rhombohedral ordered Mg0.4Cd0.6S (space group R-3m, no. 166) by r2SCAN meta-GGA => crystal density 4.711 g/cm³, nearest-neighbor distance averaged over all atoms 2.669 Å, unit-cell edge length a 3.786 Å, lattice constant c 46.53 Å, mean Cd-site bond distance (CN = 6) 2.711 Å
monoclinic AlGa3N3Sb (space group Cm, no. 8) by r2SCAN meta-GGA => crystal density 5.712 g/cm³, nearest-neighbor distance averaged over all atoms 2.029 Å, unit-cell edge length a 7.064 Å, b lattice parameter 6.989 Å, lattice constant c 5.851 Å, lattice parameter β (conventional cell) 126.4 deg
body-centered cubic ruthenium by r2SCAN meta-GGA => crystal density 12.00 g/cm³, nearest-neighbor distance averaged over all atoms 2.629 Å, unit-cell edge length a 3.036 Å, smallest separation between any ruthenium atom and another atom 2.629 Å [measured: Ru (hcp, P63/mmc): density 12.3 g/cm³ (293 K)]
Ta2As (space group P-62m) by r2SCAN meta-GGA => crystal density 14.49 g/cm³, nearest-neighbor distance averaged over all atoms 2.643 Å, unit-cell edge length a 7.171 Å, lattice constant c 3.373 Å, first-shell ⟨d⟩ at the Ta site 2.910 Å
orthorhombic LuNbO4 (lutetium niobate) (space group Cmc21, no. 36) by r2SCAN meta-GGA => crystal density 7.063 g/cm³, nearest-neighbor distance averaged over all atoms 1.980 Å, unit-cell edge length a 3.788 Å, b lattice parameter 15.38 Å, lattice constant c 5.359 Å, mean Lu–neighbor distance (9 nearest neighbors) 2.563 Å
trigonal AlZnRbBr6 (space group P312, no. 149) by r2SCAN meta-GGA => crystal density 3.676 g/cm³, nearest-neighbor distance averaged over all atoms 2.629 Å, unit-cell edge length a 6.636 Å, lattice constant c 7.783 Å, mean Al-site bond distance (CN = 6) 2.515 Å
trigonal SnZrSe2Te2 (space group P3m1, no. 156) by r2SCAN+rVV10 => crystal density 5.962 g/cm³, nearest-neighbor distance averaged over all atoms 2.785 Å, unit-cell edge length a 3.930 Å, lattice constant c 12.97 Å, mean Sn-site bond distance (CN = 6) 2.824 Å
tetragonal Ga2ZnRu (space group P4/mmm, no. 123) by DFT (PBEsol) => crystal density 9.163 g/cm³, nearest-neighbor distance averaged over all atoms 2.641 Å, unit-cell edge length a 4.025 Å, lattice constant c 3.422 Å, mean Zn-site bond distance (CN = 8) 2.641 Å
monoclinic Cu4SiGeS6 (space group Cm, no. 8) by r2SCAN meta-GGA => crystal density 4.233 g/cm³, nearest-neighbor distance averaged over all atoms 2.202 Å, unit-cell edge length a 6.434 Å, b lattice parameter 11.01 Å, lattice constant c 6.434 Å, lattice parameter β (conventional cell) 109.7 deg
tetragonal RuMoV2 (space group P4/mmm, no. 123) by r2SCAN meta-GGA => crystal density 8.979 g/cm³, nearest-neighbor distance averaged over all atoms 2.618 Å, unit-cell edge length a 4.280 Å, lattice constant c 3.018 Å, mean V-site bond distance (CN = 8) 2.618 Å
tetragonal SnIrCoTi (space group I-4m2, no. 119) by r2SCAN meta-GGA => crystal density 11.74 g/cm³, nearest-neighbor distance averaged over all atoms 2.712 Å, unit-cell edge length a 4.043 Å, lattice constant c 7.233 Å, mean Co-site bond distance (CN = 12) 2.761 Å
tetragonal In2MoTi3 (space group P4/mmm, no. 123) by r2SCAN meta-GGA => crystal density 7.233 g/cm³, nearest-neighbor distance averaged over all atoms 2.821 Å, unit-cell edge length a 3.264 Å, lattice constant c 10.11 Å, mean Mo-site bond distance (CN = 8) 2.701 Å
orthorhombic Cd4Se2STe (space group Cmmm, no. 65) by r2SCAN meta-GGA => crystal density 6.764 g/cm³, nearest-neighbor distance averaged over all atoms 2.819 Å, unit-cell edge length a 8.121 Å, b lattice parameter 11.47 Å, lattice constant c 4.043 Å, mean Cd-site bond distance (CN = 6) 2.868 Å
LiYPdSi (space group F-43m) by r2SCAN meta-GGA => crystal density 5.750 g/cm³, nearest-neighbor distance averaged over all atoms 2.785 Å, unit-cell edge length a 6.432 Å, mean Si-site bond distance (CN = 8) 2.785 Å
orthorhombic IrW (space group Cmmm, no. 65) by r2SCAN meta-GGA => crystal density 20.74 g/cm³, nearest-neighbor distance averaged over all atoms 2.663 Å, unit-cell edge length a 6.523 Å, b lattice parameter 6.642 Å, lattice constant c 2.780 Å, mean W-site bond distance (CN = 11) 2.745 Å
monoclinic Ge2SSeTe2 (space group Pm, no. 6) by r2SCAN+rVV10 => crystal density 4.964 g/cm³, nearest-neighbor distance averaged over all atoms 2.574 Å, unit-cell edge length a 6.069 Å, b lattice parameter 3.825 Å, lattice constant c 7.732 Å, lattice parameter β (conventional cell) 107.6 deg